DFT results

According to r2SCAN on HSE06 geometries, Ca on the Zr site (Ca_Zr) in monoclinic ZrO2 (charge -1, spin 1/2, about C1 symmetry, nucleus: Zr with 7 O at 2.04 to 2.24 Å, 2.12 Å from the atom with the most spin) (remark: this charge is never the stable one; the isotropic part lacks core polarization; in a test radical the isotropic part was over 25% off the all-electron value) has an axial ⁹¹Zr hyperfine coupling b (A∥ = a + 2b) of 0.52 MHz.